Relaxed structures from a DFT study of one Zn atom on free-standing monolayer 1H-MoTe2 with one Mo vacancy

They can include metastable forms and reference structures, such as a clean host or a free molecule. Learned potentials proposed many of the starting structures, and made any amorphous part.

A slab (Mo20Te42Zn), relaxed in r2SCAN+rVV10:
63
Lattice="15.928 3.0653 0 -10.6187 12.2614 0 0 0 18" pbc="T T F"
Te 1.818 5.221 6.303
Te -5.186 11.225 6.319
Te 10.616 2.048 6.408
Te 3.581 2.072 6.43
Te 7.104 2.065 6.394
Te -1.707 5.146 6.363
Te 8.884 5.136 6.415
Te 12.432 5.101 6.434
Te 5.35 5.167 6.402
Te -6.993 8.207 6.373
Te -3.483 8.19 6.42
Te 0.04 8.189 6.411
Te 3.598 8.233 6.408
Te 7.138 8.238 6.422
Te 10.684 8.183 6.427
Te 1.777 11.244 6.403
Te -1.71 11.268 6.421
Te 5.342 11.306 6.44
Te 0.097 1.998 6.639
Te -8.815 11.341 6.619
Te 3.582 14.335 6.639
Mo 5.365 3.117 8.188
Mo 8.848 3.078 8.202
Mo -1.791 3.2 8.213
Mo 1.888 3.34 8.185
Mo -3.453 6.145 8.209
Mo 0.064 6.124 8.196
Mo 10.659 6.133 8.219
Mo 3.551 6.18 8.194
Mo 7.119 6.183 8.202
Mo -5.258 9.249 8.205
Mo -1.719 9.225 8.209
Mo 1.804 9.204 8.203
Mo 5.355 9.25 8.217
Mo 8.931 9.255 8.211
Mo -6.793 12.235 8.193
Mo 7.207 12.191 8.218
Mo -3.5 12.272 8.205
Mo 0.039 12.281 8.239
Mo 12.288 3.076 8.257
Mo 3.496 12.18 8.258
Te 0.129 2.009 9.748
Te -8.799 11.364 9.778
Te 3.677 14.39 9.843
Te 3.58 2.079 9.945
Te 7.082 2.07 9.999
Te 8.867 5.141 10.002
Te 12.438 5.139 10.028
Te -1.698 5.158 10.048
Te 5.342 5.158 9.983
Te -6.979 8.205 10.049
Te -3.486 8.19 9.995
Te 0.034 8.171 9.993
Te 3.594 8.206 10.001
Te 7.14 8.225 9.997
Te 10.683 8.192 10
Te -1.745 11.253 10.016
Te 5.372 11.287 10.025
Te 10.561 2.059 10.051
Te 1.819 5.212 10.078
Te -5.198 11.232 10.081
Te 1.758 11.193 10.058
Zn 2.054 13.458 11.697

A slab (Mo20Te42Zn, net moment 2 μB), relaxed in r2SCAN+rVV10:
63
Lattice="15.928 3.0653 0 -10.6187 12.2614 0 0 0 18" pbc="T T F"
Te 7.037 2.083 6.35
Te 10.575 2.068 6.326
Te 12.38 5.145 6.348
Te -1.788 5.186 6.333
Te 1.746 5.202 6.325
Te -7.065 8.203 6.341
Te -5.302 11.263 6.338
Te 1.722 11.267 6.32
Te 3.492 2.08 6.403
Te 8.822 5.142 6.359
Te 5.274 5.154 6.374
Te -3.573 8.23 6.374
Te -0.025 8.221 6.371
Te 3.528 8.24 6.374
Te 7.064 8.221 6.356
Te 10.608 8.205 6.355
Te -1.785 11.285 6.361
Te 5.295 11.308 6.398
Te -0.009 2.092 6.479
Te -8.894 11.303 6.53
Te 3.529 14.341 6.474
Mo 8.815 3.081 8.148
Mo 10.607 6.159 8.146
Mo 8.842 9.226 8.15
Mo 5.292 3.104 8.167
Mo 12.262 3.11 8.152
Mo -1.847 3.201 8.158
Mo 1.77 3.251 8.176
Mo -3.557 6.184 8.159
Mo -0.017 6.166 8.162
Mo 3.495 6.195 8.165
Mo 7.057 6.18 8.155
Mo -5.338 9.246 8.186
Mo -1.8 9.245 8.161
Mo 5.313 9.243 8.17
Mo 1.74 9.259 8.163
Mo 3.426 12.22 8.172
Mo 7.148 12.203 8.193
Mo -6.961 12.283 8.193
Mo -3.552 12.309 8.15
Mo -0.001 12.305 8.152
Te -9.033 11.383 9.723
Te -0.035 2.14 9.88
Te 8.828 5.139 9.936
Te 5.284 5.16 9.949
Te 10.609 8.192 9.945
Te -1.776 11.29 9.948
Te 3.47 14.341 9.876
Te 3.496 2.103 9.958
Te 7.058 2.087 9.961
Te 10.568 2.069 9.974
Te 12.368 5.145 9.953
Te -1.793 5.185 9.985
Te 1.744 5.218 10.01
Te -7.054 8.163 10.011
Te -3.548 8.212 9.966
Te -0.026 8.222 9.951
Te 3.524 8.237 9.958
Te 7.071 8.207 9.962
Te -5.261 11.273 10.014
Te 1.705 11.264 10.004
Te 5.273 11.299 9.96
Zn -7.473 10.474 11.68

A slab (Mo20Te42Zn, net moment 2 μB), relaxed in r2SCAN+rVV10:
63
Lattice="15.928 3.0653 0 -10.6187 12.2614 0 0 0 18" pbc="T T F"
Te 3.571 2.034 6.349
Te -1.725 5.137 6.32
Te 1.809 5.135 6.327
Te -6.99 8.149 6.325
Te -5.238 11.217 6.332
Te 1.783 11.223 6.339
Te 0.012 14.28 6.342
Te 7.107 2.038 6.356
Te 5.347 5.117 6.359
Te 8.893 5.101 6.357
Te 12.45 5.087 6.401
Te -3.489 8.173 6.373
Te 0.045 8.165 6.362
Te 3.591 8.193 6.351
Te 7.133 8.185 6.376
Te 10.679 8.153 6.375
Te -1.709 11.242 6.375
Te 5.36 11.264 6.404
Te 0.031 2.03 6.48
Te -8.808 11.224 6.48
Te 3.612 14.314 6.531
Mo 5.335 3.063 8.147
Mo 3.566 6.153 8.149
Mo 12.297 3.034 8.196
Mo 8.873 3.058 8.151
Mo -1.753 3.186 8.173
Mo 1.867 3.153 8.153
Mo -3.472 6.125 8.164
Mo 0.035 6.111 8.153
Mo 7.128 6.127 8.155
Mo 10.654 6.107 8.171
Mo -5.274 9.194 8.162
Mo -1.714 9.198 8.162
Mo 1.813 9.185 8.152
Mo 5.348 9.194 8.168
Mo 8.924 9.204 8.165
Mo -3.49 12.25 8.159
Mo 3.495 12.151 8.195
Mo 7.236 12.168 8.176
Mo -6.927 12.26 8.157
Mo 0.052 12.262 8.187
Te 3.748 14.393 9.728
Te 7.094 2.044 9.945
Te 0.061 2.081 9.873
Te 5.342 5.113 9.937
Te 0.043 8.155 9.95
Te 7.133 8.173 9.949
Te -8.757 11.224 9.876
Te 3.577 2.043 9.953
Te 1.813 5.141 9.975
Te 8.877 5.102 9.962
Te 12.453 5.112 9.961
Te -1.718 5.153 10.006
Te -6.975 8.144 10.011
Te -3.489 8.174 9.952
Te 3.584 8.172 9.962
Te 10.678 8.158 9.959
Te -5.236 11.222 9.986
Te -1.739 11.228 9.966
Te 1.77 11.183 10.015
Te 5.38 11.249 9.959
Te -0.029 14.29 10.012
Zn 2.174 13.496 11.68

A slab (Mo20Te42Zn, net moment 2 μB), relaxed in r2SCAN+rVV10:
63
Lattice="15.928 3.0653 0 -10.6187 12.2614 0 0 0 18" pbc="T T F"
Te 1.724 11.217 7.14
Te -0.053 14.277 7.142
Te 3.5 2.03 7.223
Te 7.052 2.044 7.203
Te -0.047 2.195 7.204
Te 5.29 5.11 7.205
Te 8.837 5.09 7.207
Te 12.391 5.107 7.22
Te -1.795 5.185 7.158
Te 1.768 5.165 7.169
Te -7.023 8.115 7.158
Te -3.546 8.188 7.205
Te -0.004 8.18 7.208
Te 3.536 8.191 7.202
Te 7.084 8.16 7.205
Te 10.624 8.155 7.199
Te -8.744 11.126 7.201
Te -5.271 11.224 7.171
Te -1.765 11.246 7.214
Te 5.321 11.239 7.221
Te 3.509 14.283 7.341
Zn 0.25 0.136 9.003
Mo 8.844 3.031 9
Mo 12.202 3.039 9
Mo 5.287 3.068 9.001
Mo -1.841 3.235 9
Mo 1.784 3.196 9
Mo -3.545 6.149 9.001
Mo -0.012 6.129 9
Mo 7.07 6.118 9
Mo 10.602 6.119 9
Mo 3.518 6.156 9
Mo -5.323 9.198 9.001
Mo -1.772 9.198 9
Mo 1.757 9.221 9
Mo 5.317 9.181 9
Mo 8.872 9.181 9.001
Mo 3.433 12.109 9
Mo 7.198 12.12 9.002
Mo -6.969 12.219 9.002
Mo -3.543 12.259 9
Mo 0.028 12.28 9
Te 3.51 14.284 10.658
Te 3.5 2.031 10.779
Te 7.052 2.044 10.798
Te -0.047 2.195 10.797
Te 5.29 5.111 10.796
Te 8.837 5.09 10.793
Te 12.391 5.106 10.78
Te -1.794 5.184 10.843
Te 1.768 5.165 10.832
Te -7.023 8.114 10.844
Te -3.545 8.188 10.796
Te -0.004 8.181 10.793
Te 3.536 8.191 10.799
Te 7.084 8.16 10.796
Te 10.624 8.155 10.802
Te -8.741 11.124 10.805
Te -5.27 11.224 10.831
Te -1.764 11.246 10.787
Te 5.32 11.239 10.78
Te 1.724 11.217 10.86
Te -0.053 14.277 10.859

A slab (Mo20Te42Zn, net moment 2 μB), relaxed in r2SCAN+rVV10:
63
Lattice="15.928 3.0653 0 -10.6187 12.2614 0 0 0 18" pbc="T T F"
Te -7.02 8.127 7.15
Te -8.642 11.172 7.119
Te -5.224 11.215 7.145
Te 3.33 14.235 7.121
Te -0.094 14.279 7.145
Te 3.521 2.048 7.228
Te 7.052 2.043 7.196
Te -1.762 5.133 7.164
Te 1.76 5.144 7.164
Te 5.292 5.12 7.209
Te 8.833 5.106 7.204
Te 12.39 5.104 7.228
Te -0.003 8.147 7.218
Te -3.528 8.158 7.204
Te 3.543 8.179 7.197
Te 7.09 8.177 7.194
Te 10.637 8.158 7.203
Te -1.762 11.224 7.196
Te 1.719 11.19 7.151
Te 5.313 11.259 7.185
Te -0.005 1.987 7.443
Zn 5.308 14.926 8.855
Mo 8.819 3.046 8.997
Mo 12.201 3.029 8.983
Mo 5.305 3.078 9.004
Mo -1.852 3.22 9.039
Mo 1.835 3.23 9.038
Mo -3.515 6.121 9.006
Mo -0.001 6.09 9.018
Mo 3.509 6.144 9.005
Mo 7.068 6.138 8.997
Mo 10.599 6.124 9.004
Mo -5.305 9.198 8.986
Mo -1.771 9.189 8.999
Mo 1.766 9.192 8.996
Mo 5.319 9.207 8.98
Mo 8.876 9.194 8.993
Mo -6.897 12.231 8.982
Mo 3.445 12.184 8.956
Mo 7.179 12.186 8.954
Mo -3.523 12.25 8.995
Mo 0.002 12.262 8.986
Te -0.006 2.141 10.743
Te -8.735 11.232 10.729
Te 5.314 11.285 10.739
Te 3.424 14.296 10.731
Te 3.545 2.024 10.788
Te 7.06 2.038 10.801
Te 5.298 5.123 10.795
Te 8.827 5.104 10.795
Te 12.365 5.081 10.789
Te -7.05 8.156 10.806
Te -3.541 8.173 10.79
Te 0.001 8.17 10.791
Te 3.556 8.2 10.791
Te 7.082 8.189 10.786
Te 10.624 8.165 10.798
Te -5.238 11.214 10.829
Te -1.756 11.233 10.791
Te 1.748 11.222 10.808
Te -0.078 14.276 10.83
Te -1.777 5.166 10.881
Te 1.776 5.176 10.88

A slab (Mo20Te42Zn, net moment 2 μB), relaxed in r2SCAN+rVV10:
63
Lattice="15.928 3.0653 0 -10.6187 12.2614 0 0 0 18" pbc="T T F"
Te 1.72 11.205 7.111
Te -0.067 14.279 7.111
Te 7.043 2.047 7.204
Te 1.767 5.143 7.191
Te 5.291 5.104 7.209
Te 8.838 5.094 7.199
Te 12.4 5.127 7.207
Te -1.786 5.184 7.167
Te -7.019 8.124 7.166
Te -3.545 8.192 7.204
Te -0.002 8.174 7.204
Te 3.541 8.184 7.195
Te 7.092 8.159 7.199
Te 10.63 8.162 7.193
Te -5.289 11.232 7.189
Te -1.77 11.244 7.203
Te 5.343 11.234 7.204
Te 3.45 14.25 7.243
Te 3.491 2.025 7.261
Te -0.056 2.141 7.274
Te -8.793 11.147 7.272
Mo 8.849 3.034 8.988
Mo 12.209 3.041 8.952
Mo 5.291 3.071 9.016
Mo -1.838 3.24 9.016
Mo 1.778 3.191 9.045
Mo -0.008 6.135 9.01
Mo 7.074 6.119 8.997
Mo 10.607 6.123 8.99
Mo -3.542 6.153 8.999
Mo 3.525 6.157 9.002
Mo -5.314 9.2 9.01
Mo -1.766 9.2 8.995
Mo 1.762 9.224 8.988
Mo 5.322 9.184 8.99
Mo 8.878 9.181 8.997
Mo 3.443 12.115 8.951
Mo 7.201 12.118 9.014
Mo -6.969 12.217 9.044
Mo -3.537 12.263 8.999
Mo 0.034 12.284 8.973
Zn 0.375 0.219 9.165
Te 3.594 14.334 10.54
Te 3.517 2.038 10.813
Te 7.071 2.046 10.798
Te 5.298 5.12 10.801
Te 8.845 5.09 10.785
Te 12.39 5.09 10.765
Te 1.779 5.188 10.847
Te -7.012 8.106 10.85
Te -3.533 8.191 10.798
Te 0.006 8.195 10.791
Te 3.541 8.201 10.791
Te 7.086 8.164 10.79
Te 10.629 8.152 10.798
Te -5.242 11.222 10.845
Te 1.743 11.238 10.827
Te 5.307 11.245 10.765
Te -1.746 11.253 10.774
Te -0.027 14.281 10.828
Te -0.051 2.269 10.889
Te -1.795 5.199 10.851
Te -8.679 11.087 10.887

A slab (Mo20Te42Zn, net moment 2 μB), relaxed in r2SCAN+rVV10:
63
Lattice="15.928 3.0653 0 -10.6187 12.2614 0 0 0 18" pbc="T T F"
Te -1.79 5.076 6.339
Te 1.742 5.08 6.343
Te -5.308 11.157 6.321
Te 1.715 11.159 6.333
Te 5.285 11.187 6.349
Te 8.852 11.162 6.326
Te -0.066 14.21 6.325
Te 3.49 1.971 6.399
Te 7.031 1.972 6.375
Te 5.281 5.045 6.357
Te 8.831 5.028 6.375
Te 12.384 5.022 6.404
Te -3.57 8.11 6.362
Te -0.028 8.091 6.375
Te 3.521 8.123 6.355
Te 7.068 8.107 6.36
Te 10.609 8.091 6.351
Te -1.796 11.166 6.372
Te -0.029 1.945 6.531
Te -8.874 11.187 6.477
Te 3.507 14.248 6.48
Mo 5.294 9.144 8.147
Mo 8.855 9.132 8.149
Mo 12.231 2.945 8.176
Mo 5.27 3.017 8.17
Mo 8.819 2.967 8.165
Mo -1.843 3.129 8.195
Mo 1.789 3.126 8.194
Mo -3.571 6.068 8.152
Mo -0.026 6.056 8.187
Mo 3.522 6.084 8.15
Mo 7.052 6.06 8.155
Mo 10.598 6.068 8.167
Mo -5.345 9.145 8.153
Mo -1.795 9.117 8.162
Mo 1.735 9.128 8.159
Mo 3.463 12.101 8.158
Mo 7.107 12.103 8.152
Mo -6.985 12.158 8.172
Mo -3.577 12.175 8.164
Mo -0.02 12.201 8.162
Te -0.029 1.786 9.728
Te 8.821 5.033 9.949
Te -3.578 8.116 9.949
Te 3.533 8.13 9.945
Te 7.066 8.114 9.937
Te -8.845 11.136 9.874
Te 3.479 14.202 9.878
Te 3.51 1.957 9.962
Te 7.035 1.97 9.958
Te 12.362 5.014 9.958
Te -1.819 5.107 10.015
Te 1.771 5.11 10.01
Te 5.29 5.058 9.962
Te -0.025 8.123 9.966
Te 10.594 8.106 9.962
Te -5.297 11.143 10.005
Te -1.796 11.166 9.952
Te 1.718 11.155 9.985
Te 5.29 11.177 9.952
Te 8.855 11.156 9.976
Te -0.078 14.2 10.011
Zn -0.019 3.596 11.679
